Calculated properties

Within PBEsol, a (100) slab of CoCu<sub>4</sub> in C2/m, #12 (film 7.3 angstroms in thickness) is found to have a work function φ of 4.80 eV.